formula, symmetry, theory, result
Mg2HfPd2, Cmmm, r2SCAN meta-GGA, Bader partial charge averaged over Mg sites 1.09 e; Bader partial charge averaged over Hf sites 1.71 e; Bader partial charge averaged over Pd sites -1.95 e
Ba2Pd6CuSb, #12, r2SCAN meta-GGA, Bader partial charge averaged over Ba sites 1.33 e; Bader partial charge averaged over Pd sites -0.48 e; Bader partial charge averaged over Cu sites -0.03 e; Bader partial charge averaged over Sb sites 0.23 e
RhPdSn, #194, r2SCAN meta-GGA, Bader partial charge averaged over Rh sites -0.55 e; Bader partial charge averaged over Pd sites -0.26 e; Bader partial charge averaged over Sn sites 0.80 e
lanthanum indium oxide, #74, r2SCAN meta-GGA, Bader partial charge averaged over La sites 2.14 e; Bader partial charge averaged over In sites 1.95 e; Bader partial charge averaged over O sites -1.36 e
K3Tl4InBr8, #166, r2SCAN+rVV10, Bader partial charge averaged over K sites 0.84 e; Bader partial charge averaged over Tl sites 0.67 e; Bader partial charge averaged over In sites 0.71 e; Bader partial charge averaged over Br sites -0.74 e
ThGeSe, #139, r2SCAN meta-GGA, Bader partial charge averaged over Th sites 1.96 e; Bader partial charge averaged over Ge sites -0.75 e; Bader partial charge averaged over Se sites -1.21 e
CaSnSb, #129, r2SCAN+rVV10, Bader partial charge averaged over Ca sites 1.41 e; Bader partial charge averaged over Sn sites -0.06 e; Bader partial charge averaged over Sb sites -1.35 e
C14H26AuF6N10Ni2O4P, #2, r2SCAN+rVV10, Bader partial charge averaged over H sites 0.19 e; Bader partial charge averaged over F sites -0.83 e
La3Mg2Pd4, C2/m, r2SCAN meta-GGA, Bader partial charge averaged over La sites 1.43 e; Bader partial charge averaged over Mg sites 1.37 e; Bader partial charge averaged over Pd sites -1.76 e
Mg2In6Sn, #12, r2SCAN meta-GGA, Bader partial charge averaged over Mg sites 1.45 e; Bader partial charge averaged over In sites -0.30 e; Bader partial charge averaged over Sn sites -1.08 e
SrCe3Ti4O12, #6, r2SCAN+U, Bader partial charge averaged over Sr sites 1.61 e; Bader partial charge averaged over Ce sites 2.11 e; Bader partial charge averaged over Ti sites 2.13 e; Bader partial charge averaged over O sites -1.37 e
Ni2Ta9Se6, #189, r2SCAN meta-GGA, Bader partial charge averaged over Ni sites -1.48 e; Bader partial charge averaged over Ta sites 1.01 e; Bader partial charge averaged over Se sites -1.02 e
CaCuSbSe3, #11, r2SCAN meta-GGA, Bader partial charge averaged over Ca sites 1.51 e; Bader partial charge averaged over Cu sites 0.29 e; Bader partial charge averaged over Sb sites 1.10 e; Bader partial charge averaged over Se sites -0.96 e
InAlO2, #166, r2SCAN meta-GGA, Bader partial charge averaged over In sites 0.67 e; Bader partial charge averaged over Al sites 2.58 e; Bader partial charge averaged over O sites -1.62 e
Sc2CoRh, #123, r2SCAN meta-GGA, Bader partial charge averaged over Sc sites 1.50 e; Bader partial charge averaged over Co sites -1.21 e; Bader partial charge averaged over Rh sites -1.79 e
Y2Rh4Ge3, Cmce, r2SCAN meta-GGA, Bader partial charge averaged over Y sites 1.72 e; Bader partial charge averaged over Rh sites -0.85 e; Bader partial charge averaged over Ge sites -0.01 e